compound, space group, functional, result
CaBiAuSe3, P21/m, r2SCAN+rVV10, mean interband ε2 from 800 to 2500 nm 8.2
Sc2InB2, Cmmm, r²SCAN, interband ε2 (0.5 eV) 34; interband ε2 (0.75 eV) 27; interband ε2 (1 eV) 18; interband ε2 (1.25 eV) 16; interband ε2 (1.5 eV) 16; interband ε2 (2 eV) 14
CoRuF6, P1, r2SCAN+U shifted to the HSE06 gap, refractive index at long wavelengths 1.75; electronic permittivity 3.06; refractive index at 589 nm 1.80; birefringence at long wavelengths 0.066; birefringence at 589 nm 0.079; onset of direct absorption at 1 per μm 2.53 eV
KTlSr2Cl6, R3, r2SCAN+rVV10, mean electron effective mass 1.00 m_e